First-principles data

When the (11-20) surface of BeHgZn2S4 (R3m) (5.6 Å film) is calculated with HSE06, the ionization energy is 6.67 eV.

When CsRbK2Na4Se4 (I4mm) is calculated with B1WC, the calculated band gap E_g is 2.90 eV.

We ran HSE06 on MoNbTi2C4(11-20) surface (R-3m, rhombohedral) (film 6.1 angstroms in thickness) (remark: doubtful: it includes the strain energy of another functional's geometry) and found that its E_surf is 3.42 J m-2.

When the v_S× defect (next to 1 Sn and 2 W) in a sheet of MoWSnS6 (27 atoms/cell) is calculated with PBEsol, the electron affinity χ is 4.90 eV.

When RbHgF2Br (P21/m) is calculated with LDA (remark: doubtful), the orientationally averaged effective hole mass (harmonic average) is 5.665 m_0.

We ran PBEsol on Fe2Nd2O3Se2(100) surface (I4/mmm, tetragonal) (film 3.9 angstroms in thickness) and found that its average nearest-neighbor distance is 2.208 Å, its height difference between the highest and lowest nuclei in the film is 4.085 Å and its shortest interatomic distance d_min is 2.008 Å.

We ran HSE06 on the (001) surface of NbPt2Pd6 (C2/m) (5.9 Å film) and found that its work function is 5.09 eV.

When the (010) surface of InGa3AlSb5 (Cm) (4.4 Å film) is calculated with HSE06, the calculated band gap E_g is 1.64 eV.